* AlBrCl* dissociation to AlCl* + Br* on the (110) face of the γ phase of TiAl, Al-terminated: rev-vdW-DF2 (remark: this method missed its lab check) activation barrier from the adsorbed reactant 0.28 eV
* gas-phase reaction CF2ClI⁻ → CFClI + F⁻: ωB97M-V//ωB97X-D3(BJ) (remark: not checked against measurements) dissociation energy at 0 K 2.92 eV
* a-InGaZnO4 obtained at a quenching rate of 270 K ps⁻¹, O atom (bonded to 1 In and 2 Ga; 3.99 Å from the defect) at interstitial H (charge +1; as a hydroxyl; nearest metals Zn at 2.3 Å, Zn at 2.4 Å, Ga at 2.5 Å, Ga at 2.8 Å and In at 3.2 Å): DFT-r2SCAN (remark: not checked against measurements; a learned potential made the glass; without the cell's charged background, about 0.2 eV higher per unit of positive charge; with the core hole its sign may differ) initial-state O 1s binding-energy shift (relative to its element's mean in the defect-free film) 0.49 eV, initial-state O 1s binding-energy shift (relative to the same atom without the defect) 0.39 eV
* hydroxylated α-Al2O3(0001), with 15.3 bridging OH per nm², band of the bend of OH bonded to two Al and Mo (the 2nd highest in wavenumber of 4 such; one mode per cell) at the reacting site after the step O-H* + MoOCl4 → O-MoOCl3* + HCl, 1.4 nm² cell: rev-vdW-DF2 (remark: not checked against measurements; the product may have lower forms) infrared intensity (per cell, field normal to the surface) 45 km/mol
* Al2O3 on (0001) Al0.25Ga0.75N, N atom (bonded to 3 Al at 1.77 to 1.82 Å; 0.2 Å from the defect's centre; 1.0 Å into the amorphous Al2O3 from the interface at the N face (000-1) of Al0.25Ga0.75N) at an O vacancy (charge 0; 1.1 Å into the amorphous Al2O3 from the interface at the N face (000-1) of Al0.25Ga0.75N) in a stack: r²SCAN ΔSCF on HSE06 geometries (remark: atoms' shifts narrowly missed their lab check; one small model of the interface; the glass has partly ordered; atoms move off their sites; includes this model's interface dipole) core-level N 1s binding-energy shift (relative to the mean line inside the Al0.25Ga0.75N without the defect) -1.58 eV
* silanol-terminated SiO2(101) in the α-cristobalite structure, αOH = 4.9 OH/nm² (single silanols only), reaction O-SiH(NMe2)2* + H2O2 → O-Si(NMe2)2(OH)* + H2O (oxidant's insertion; following O-H* + SiH(NMe2)3 → O-SiH(NMe2)2* + HNMe2; the grafted Si is bonded to one O of the surface), 1.63 nm² surface cell: HSE06-D3(BJ)//r²SCAN+rVV10 (remark: not checked against measurements) adsorption energy before reaction (negative if bound) -0.68 eV, reaction energy (from the separated reactants to the separated products) -4.65 eV, reaction energy (from the separated reactants to the separated products, at the best site found) -4.75 eV, reaction energy (from the separated reactants to the adsorbed products, before desorption) -5.34 eV, desorption energy of the gaseous product 0.69 eV
* monoclinic hafnium(IV) oxide (space group P2_1/c), molybdenum substituting for hafnium, overall spin moment 2 μB when the defect charge is 0, 3 μB when it is -1: HISS (remark: such values missed their lab check) vertical emission energy if radiative (electron capture at charge 0) 0.64 eV, vertical photoionization energy (electron release from charge -1) 3.57 eV
* 0.25 ML O(hcp)/Ru(0001)-(2×2), surface Ru atom (bonded to 9 Ru, and to Hf of the adsorbate; 1.2 Å below the adsorbate-free surface's top heavy atom) beside the adsorbed product of the step HfCl4 → HfCl3* + Cl*, θ = 0.99 nm⁻²: PBEsol ΔSCF on r²SCAN+rVV10 geometries (remark: its lab check passed, but had no case like this; the product may have lower forms) core-level Ru 3d5/2 binding energy (from the Fermi level, calibrated to one measured line) 279.52 eV, core-level Ru 3d5/2 binding-energy shift (relative to the substrate's own line) -0.47 eV
* Σ75 (7-51)[11-2] symmetric tilt grain boundary in CsCl-type RuAl: LDA + Landauer transport (remark: the same calculation in r2SCAN missed its lab check on pure metals' clean boundaries; its magnetic state is unsure) specific resistance of one spin channel alone (spin up) 1.98 fΩ m², specific resistance of one spin channel alone (spin down) 1.98 fΩ m²
* Ca-substituted m-phase ZrO2 (P21/c) with a Ca cation fraction of 3.12% and a compensating O-vacancy fraction of 1.56%, polar-phase (001) in-plane lattice, ε∥ = +1%, this phase in its lowest-energy epitaxial orientation, single quasirandom Zr31CaO63 supercell: r²SCAN+rVV10 mean Born effective charge of Ca 2.55 e, mean Born effective charge of Zr 5.26 e, mean Born effective charge of O -2.63 e
* a regular Hf-O bond near the interface of amorphous HfO2 on amorphous In3GaZn2O8, 1.7 Å into the amorphous HfO2 from interface 1, total charge 0, reaction: among the atoms of Hf-O + H2, a step that breaks Zn-O and H-H and forms In-H, Zn-O and O-H: HISS (remark: one path at one site in one model; a more direct path may be much lower; not checked against measurements) energy of the transition state relative to the neutral site alone and H2 in the gas 0.70 eV
* rock-salt TiN (space group Fm-3m), interstitial O, in the lowest form on its migration path: DFT-r2SCAN (remark: not checked against measurements) relaxation volume 11.6 Å³
* CH3-covered Mo/Si-terminated tetragonal MoSi2(110), surface cell area 1.25 nm²: optB88-vdW//rev-vdW-DF2 (remark: not checked against measurements; the surface itself rearranges; a forced packing, past saturation) mean adsorption energy per adsorbate (negative if bound) (11.2 per nm²) -1.54 eV, mean adsorption energy per adsorbate (negative if bound) (12.0 per nm²) -1.32 eV
* single indium atom substituted into the molybdenum lattice 4.6 Å beneath the (100) face: rev-vdW-DF2 height of In above the clean surface's top atoms -4.58 Å, displacement of In from the lattice site 0.02 Å, distance from In to the nearest Mo 2.80 Å, Bader charge of In -0.09 e, largest displacement of a host atom 0.10 Å
* Co(CH3N(CH2)CH2CH2N(CH3)CH3)Cl2 adsorbed on Co/Si-terminated CoSi(100): rev-vdW-DF2 shortest bond from adsorbate Co to surface Si 2.20 Å, shortest bond from adsorbate Co to surface Co 2.60 Å, shortest bond from adsorbate C to surface Si 1.99 Å, shortest bond from adsorbate N to surface Co 2.19 Å, shortest bond from adsorbate Cl to surface Co 2.23 Å, C-H bond length within the adsorbate 1.15 Å
* reaction Co(tmeda)Cl* + Al(CH3)3Cl* → Co(tmeda)(CH3)Cl* + Al(CH3)2Cl* on Al/Co-terminated CoAl(110), tmeda: tetramethylethylenediamine: harmonic transition-state theory on rev-vdW-DF2 (remark: this method missed its lab check on barriers; a lower minimum lies just before the saddle; only an estimate, as no saddle converged) log10 of the forward rate constant in s⁻¹ (200 °C, per site at unit coverages) 4.9, log10 of the forward rate constant in s⁻¹ (300 °C, per site at unit coverages) 5.9, log10 of the forward rate constant in s⁻¹ (400 °C, per site at unit coverages) 6.6